Crystal & Space group & Functional & Remark & Result \\
\hline
AuRbSe & Cmcm & r2SCAN+rVV10 & - & E_form -0.82 eV per atom \\
Co2Nd2BaSi2 & I4/mmm & r2SCAN+rVV10 & 4f moments left out & maximum magnetic moment on an individual atom 0.53 Bohr magnetons; net magnetization 0.00 T; absolute spin polarisation at the Fermi level 0.00 %; E(lowest non-FM order) − E(FM) -41 meV per magnetic atom \\
Ca2MoRe2O12 & C2/c & r2SCAN meta-GGA & - & E_form -2.35 eV per atom \\
V11IrMg6O36 & Cm & r2SCAN meta-GGA & the magnetic order is undecided & net magnetic moment μ 0.04 μB per atom \\
MgCaCl4 & I41/a & HSE06 hybrid DFT & - & calculated E_gap 6.73 eV \\
Si3C3H4 & Imm2 & DD-r2SCANH & - & DD-r²SCANH E_g(min. direct) − E_g(fundamental) 0.00 eV \\
Ag2S3 & C2/c & r2SCAN+rVV10 & - & density ρ 5.36 g/cm3; ΔE vs. competing phases 109 meV atom⁻¹; energy of cohesion 3.10 eV per atom \\
Ga2Ni2Mg & P-3m1 & HSE06 hybrid DFT & - & net magnetic moment μ 0.00 μB per atom \\